DFT results

MS-PBEl run on barium ruthenate (BaRuO3) in Imma (remark: doubtful: it includes the strain energy of another functional's geometry) finished: enthalpy of formation = -1.71 eV atom⁻¹
AM05 run on In2BiS in Fddd finished: density of states N(E) averaged over approximately EF ± 0.4 eV = 0.318 states/eV per atom